Computed values

Crystal, Space group, System, Theory, Remark, Result, measured
(110)-oriented cubic BAs surface, -, 5.1 Å film, r²SCAN, -, surface formation energy 1.64 J/m², -
brucite MgH2O2, -, "ultrathin sheet, 1 layer", PBE+D3(BJ), -, formation energy -1.72 eV atom⁻¹, -
hexagonal Cd1 Li1, P-6m2, "Mg_Cd center, 1 in 18", RPBE, -, "near-Fermi-level density of states (DOS, window half-width ≈ 0.4 eV) 0.387 states/eV per atom", -
(010)-oriented aragonite-type PbCO3 surface, -, 5.2 Å film, GGA-PBEsol, -, average nearest-neighbor distance 1.500 Å; slab thickness d between the centres of the outermost atoms 4.542 Å; shortest nearest-neighbor distance 1.250 Å, -
tetragonal S4 V5, I4/m, "Te_S center, 1 in 12", GGA-PBEsol, -, "near-Fermi-level density of states (DOS, window half-width ≈ 0.4 eV) 0.642 states/eV per atom", -
(100)-oriented orthorhombic Ge2 Ni1 Pd1 surface, Pmn21, 3.6 Å film, GGA-PBE, -, "near-Fermi-level density of states (DOS, window half-width ≈ 0.2 eV) 0.579 states/eV per atom", -
cubic Ba2 O6 Pb1 Ti1, Fm-3m, "Va_Ba^0 center, 30-atom cell", GGA-PBEsol, "doubtful: the moment doesn't fit the electron count, so bands are partly filled on this k-mesh", net magnetic moment of the simulation cell (spin only) 1.847 μB; largest single-site spin moment (m_max) 0.122 μB, -
(001)-oriented monoclinic Ge1 Ni1 Ru1 Si1 surface, P21/m, 19.4 Å film, SevenNet-0 (machine-learned potential), -, surface formation energy 0.97 J/m², -
Ru2Cu3Al5, C2/m, "(100) surface, 12.1 Å film", r²SCAN, -, work function Φ 4.56 eV, -
(10-10)-oriented wurtzite AlN surface, P63mc, 10.8 Å film, PET-OMAD-S (machine-learned potential), -, surface formation energy 2.26 J/m², -
Lu4S5O, C2, "As substituting for S (site 3 of 3), 20% As", r²SCAN, -, net magnetic moment of the simulation cell (spin only) 1 μB; largest single-site spin moment (m_max) 0.399 μB, -
trigonal Ge2 Sb1 Sc1 Te5, P3m1, -, r2SCAN+rVV10, -, unit cell dimension a 4.204 Å; c lattice constant 17.09 Å, -
trigonal C6 Ge1 Si5, P3m1, "H_i^0 center, 48-atom cell, from the pure elements", revPBE+D3(BJ), doubtful: it includes the strain energy of another functional's geometry, ΔEf 2.45 eV, -
rhombohedral Pb5 S1 Se2 Te2, R3m, -, GGA-PBEsol, -, unit cell dimension a 4.382 Å; c lattice constant 53.61 Å; D_calc 8.276 g/cc; average nearest-neighbor distance 3.063 Å; shortest nearest-neighbor distance 2.983 Å, -
CuO, P42/mmc, "(101) surface, 5.1 Å film", RPBE, -, work function Φ 5.51 eV, CuO (C2/c): work function = 5.34 eV (photoemission)
(100)-oriented orthorhombic Cu1 Mg1 O2 surface, Pmn21, 5.0 Å film, GGA-PBEsol, -, surface formation energy 1.09 J/m², -
trigonal ordered MoS1.5Se0.5, P3m1, "Va_Mo^0 center (next to 6 S), 24-atom cell", HSEsol, "doubtful: the moment doesn't fit the electron count, so bands are partly filled on this k-mesh", theoretical HOMO-LUMO energy gap ΔEHL 0.000 eV; net magnetic moment of the simulation cell (spin only) 1.5 μB; largest single-site spin moment (m_max) 0.222 μB, -
rhombohedral Co1 Fe1 O6 Ti2, R3, -, GGA-PBE, -, atomic volume 10.4 Å³ per atom, -
cubic Ag1 Au1 In1, F-43m, "Sn_In center, 1 in 8", PET-OMat-S (machine-learned potential), -, energy of substitution -0.06 eV, -
tetragonal Co2 Ni1 Ru1 Si8, P4/mmm, "Al_Co center, 1 in 4", DFT-LDA, -, "near-Fermi-level density of states (DOS, window half-width ≈ 0.4 eV) 0.280 states/eV per atom", -
(001)-oriented triclinic Li1 Na2 Ni3 O6 surface, P-1, 6.2 Å film, GGA-PBEsol, -, average nearest-neighbor distance 1.966 Å; slab thickness d between the centres of the outermost atoms 4.552 Å; shortest nearest-neighbor distance 1.866 Å, -
monoclinic Pb3 S3 Se1 Sn3 Te2, Cm, -, GGA-PBEsol, -, Se–neighbour distance averaged over the 6 closest atoms 3.046 Å; Te–neighbour distance averaged over the 6 closest atoms 3.145 Å, -
Sn2GeSi, P3m1, "neutral Sn vacancy (next to 1 Ge and 3 Si), 32-atom cell, from the pure elements", RPBE, doubtful: it includes the strain energy of another functional's geometry, ΔEf 1.53 eV, -
Co2Al5, P63/mmc, -, LAK, -, "near-Fermi-level density of states (DOS, window half-width ≈ 0.4 eV) 0.242 states/eV per atom", -
ordered BiBr1.5Cl1.5, -, ultrathin sheet, HSE06@PBE, doubtful, E_vac − E_VBM 8.06 eV, -
monoclinic Cd3 Hg1 S1 Te3, Pm, "Sb_Te center (site 2 of 3), 1 in 12", GGA-PBE, doubtful, net magnetic moment of the simulation cell (spin only) 0.000 μB; largest single-site spin moment (m_max) 0.000 μB, -
(010)-oriented orthorhombic ordered Ge0.5Si0.5O2 surface, Cmmm, 9.2 Å film, GGA-PBE, -, E_vac − E_VBM 7.38 eV, -
YB6, Pm-3m, "(111) surface, 9.3 Å film", GGA-PBEsol, -, "near-Fermi-level density of states (DOS, window half-width ≈ 0.2 eV) 0.078 states/eV per atom", -
(11-20)-oriented rhombohedral Pb1 S1 Se1 Sn1 surface, R3m, 10.5 Å film, rVV10, -, E_vac − E_CBM 4.04 eV, -
monoclinic Ge2 Ir1 Pd2 Pt1 Si2, Pm, -, SCAN, doubtful: it includes the strain energy of another functional's geometry, ΔE_mix vs. Pm PtPd3Ge2Si2 and Pm PtIr3Ge2Si2 -15.61 meV atom⁻¹, -
hexagonal Mo1 S2 Te2 W1, P-6m2, "Mo_Te^0 center, under -1.6% of biaxial strain in the (0001) plane (on the ordered crystal's own axes), 24-atom cell, from the pure elements", rVV10, -, ΔEf 2.89 eV, -
HfZrO4, I41/a, -, DFT-LDA, -, theoretical Eg (direct) 4.199 eV, -